Calculated properties

According to r2SCAN, a neutral F interstitial in RbHgGaF6 (P312) (27-atom cell) has a largest displacement magnitude among host-lattice atoms of 0.616 Å. At the r2SCAN level, a neutral Na interstitial (Na_i) in trigonal VNaCs2I6 (P-3m1) (30-atom supercell) shows a largest displacement magnitude among host-lattice atoms of 0.476 Å. According to r2SCAN, a neutral In interstitial in Y3Rh4In7 (P-1) (28-atom cell) has a largest displacement magnitude among host-lattice atoms of 0.676 Å. According to r2SCAN, neutral interstitial N (N_i) in tetragonal Au2RuZr (P4/mmm) (32-atom supercell) has a largest displacement magnitude among host-lattice atoms of 0.198 Å. According to r2SCAN, neutral interstitial H (H_i) in tetragonal Sn3Ir4La2Ge (P-4m2) (30-atom supercell) has a largest displacement magnitude among host-lattice atoms of 0.175 Å. At the r2SCAN level, neutral antisite In on the Zr sublattice (InZr) (14-fold site) in hexagonal In2MnZr6 (P-62m) (27-atom supercell) shows a largest displacement magnitude among host-lattice atoms of 0.082 Å. According to r2SCAN, neutral interstitial He (He_i) in orthorhombic Ir3B2 (Fdd2) (30-atom supercell) has a largest displacement magnitude among host-lattice atoms of 0.162 Å. At the r2SCAN level, a neutral Pd interstitial (Pd_i) in monoclinic Pd3PtTe8 (C2/m) (36-atom supercell) shows a largest displacement magnitude among host-lattice atoms of 0.167 Å.